DFT results

- VC (Fm-3m), interstitial fluorine (F_{i}) diffusion, resting state: F_C + kicked-out C: PBEsol + harmonic transition-state theory on rescaled r2SCAN geometries and vibrations (remark: not checked against measurements; run without spin, though r2SCAN would give the crystal moments; the small cell strains the saddle, raising its energy; a lower path may have been missed; most of the impurity would be trapped at vacancies, so a measured diffusivity would be lower) base-10 logarithm of the diffusivity D (m²/s) at 100 °C -58.4, base-10 logarithm of the diffusivity D (m²/s) at 400 °C -35.1, base-10 logarithm of the diffusivity D (m²/s) at 800 °C -24.4, diffusion activation energy Q (from the slope of the Arrhenius plot at 400 °C) 3.87 eV, common logarithm of the diffusion frequency factor D₀ in m²/s at 400 °C -6.2
- RhSi (Pnma), interstitial argon (Ar_{i}) diffusion, stable site: Ar in place of Si, Si pushed out, slowest path, the [100] direction: r2SCAN + harmonic transition-state theory (remark: not checked against measurements; the small cell strains the interstitial, raising its energy; the small cell strains the saddle, raising its energy; one saddle of the network is mostly a move of host atoms, with an assumed prefactor; a lower path may have been missed; most of the impurity would be trapped at vacancies, so a measured diffusivity would be lower) base-10 logarithm of the diffusivity D (m²/s) at 100 °C -29.4, base-10 logarithm of the diffusivity D (m²/s) at 400 °C -19.1, base-10 logarithm of the diffusivity D (m²/s) at 800 °C -14.3, diffusion activation energy Q (from the slope of the Arrhenius plot at 400 °C) 1.71 eV, common logarithm of the diffusion frequency factor D₀ in m²/s at 400 °C -6.3
- MoP (P-6m2), interstitial carbon (C_{i}) diffusion, easiest diffusion direction, lying in (001): r2SCAN+rVV10 + harmonic transition-state theory on rescaled r2SCAN geometries and vibrations (remark: not checked against measurements; most of the impurity would be trapped at vacancies, so a measured diffusivity would be lower) base-10 logarithm of the diffusivity D (m²/s) at 100 °C -21.7, base-10 logarithm of the diffusivity D (m²/s) at 400 °C -14.9, base-10 logarithm of the diffusivity D (m²/s) at 800 °C -11.8, diffusion activation energy Q (from the slope of the Arrhenius plot at 400 °C) 1.11 eV, common logarithm of the diffusion frequency factor D₀ in m²/s at 400 °C -6.6
- Mo2C (Pbcn), B migration by the interstitial mechanism, in the fastest direction, along [001]: PBEsol + harmonic transition-state theory on rescaled r2SCAN geometries and vibrations (remark: not checked against measurements; one saddle of the network is mostly a move of host atoms, with an assumed prefactor; most of the impurity would be trapped at vacancies, so a measured diffusivity would be lower) base-10 logarithm of the diffusivity D (m²/s) at 100 °C -36.3, base-10 logarithm of the diffusivity D (m²/s) at 400 °C -22.8, base-10 logarithm of the diffusivity D (m²/s) at 800 °C -16.5, diffusion activation energy Q (from the slope of the Arrhenius plot at 400 °C) 2.26 eV, common logarithm of the diffusion frequency factor D₀ in m²/s at 400 °C -5.9
- an extra B atom in amorphous Ti42Si8N50, mean over cells, no tunneling: RPBE + harmonic transition-state theory on rescaled r2SCAN geometries and vibrations (remark: not checked against measurements; a most stable site has a host atom moved to another place, and a lower one may have been missed; mostly host atoms move at a saddle, so the prefactor is poor; the glass itself settled at a site, which makes this unsure; a cell of the glass isn't fully settled; the settled glass's own saddles weren't calculated, which makes the barrier unsure; an unconverged hop may be higher; for H in metallic glasses such barriers are mostly above the measured ones; a learned potential made the glass; may be off by several orders of magnitude) decimal logarithm of diffusivity D in m²·s⁻¹ at T = 25 °C -55.2, decimal logarithm of diffusivity D in m²·s⁻¹ at T = 100 °C -45.4, decimal logarithm of diffusivity D in m²·s⁻¹ at T = 400 °C -28.1
- NbAl3 (I4/mmm), N migration by the interstitial mechanism, in the fastest direction, within the (001) plane: r2SCAN + harmonic transition-state theory (remark: not checked against measurements) base-10 logarithm of the diffusivity D (m²/s) at 100 °C -22.6, base-10 logarithm of the diffusivity D (m²/s) at 400 °C -15.2, base-10 logarithm of the diffusivity D (m²/s) at 800 °C -11.7, diffusion activation energy Q (from the slope of the Arrhenius plot at 400 °C) 1.24 eV, common logarithm of the diffusion frequency factor D₀ in m²/s at 400 °C -5.9
- TiSi2 (Fddd), interstitial argon (Ar_{i}) diffusion, in its equilibrium configuration Ar kicks out a host Si and occupies its site, along the fastest diffusion direction [001], axes chosen with a shortest and c longest: PBEsol + harmonic transition-state theory on rescaled r2SCAN geometries and vibrations (remark: not checked against measurements; the small cell strains the interstitial, raising its energy; the small cell strains the saddle, raising its energy; one saddle of the network is mostly a move of host atoms, with an assumed prefactor; an unconverged hop may be higher; a lower path may have been missed; most of the impurity would be trapped at vacancies, so a measured diffusivity would be lower) base-10 logarithm of the diffusivity D (m²/s) at 100 °C -18.7, base-10 logarithm of the diffusivity D (m²/s) at 400 °C -13.7, base-10 logarithm of the diffusivity D (m²/s) at 800 °C -11.4, diffusion activation energy Q (from the slope of the Arrhenius plot at 400 °C) 0.82 eV, common logarithm of the diffusion frequency factor D₀ in m²/s at 400 °C -7.5
- Ni2Si (Pnma), B migration by the interstitial mechanism, in the fastest direction, along [010]: RPBE + harmonic transition-state theory on rescaled r2SCAN geometries and vibrations (remark: not checked against measurements; most of the impurity would be trapped at vacancies, so a measured diffusivity would be lower; reaching this path from the most stable site may cost more) base-10 logarithm of the diffusivity D (m²/s) at 100 °C -11.9, base-10 logarithm of the diffusivity D (m²/s) at 400 °C -9.6, base-10 logarithm of the diffusivity D (m²/s) at 800 °C -8.6, diffusion activation energy Q (from the slope of the Arrhenius plot at 400 °C) 0.37 eV, common logarithm of the diffusion frequency factor D₀ in m²/s at 400 °C -6.8